First-principles data

formula & space group & case & theory & work function [eV] \\
\hline
Hf3TaN & Pm-3m & (100) surface, ending in Hf2N over HfTa & r²SCAN & 3.32 \\